Formula & Symmetry & Case & Theory & Disordering temperature T_dis (DFT-scaled MLIP-CE) [K] & DFT-scaled temperature for complete loss of chemical long-range order from an MLIP cluster expansion (CE) [K] & Degree of antisite disorder at T = 1000 K from an ML-potential cluster expansion rescaled to DFT [%] & DFT-scaled ordering energy (ML potential cluster expansion) [meV/atom] \\
\hline
CsRuIrAs2 & I-4m2 & pair: Ir Ru & PET-MAD scaled to r2SCAN, in a cluster expansion on structures that the potential relaxed and DFT didn't & 230 & 251 & 50 & 9 \\
Y5RuGa & P-1 & pair: Ga Ru & PET-MAD scaled to r2SCAN, in a cluster expansion on structures that the potential relaxed and DFT didn't & 526 & 571 & 49.9 & 15 \\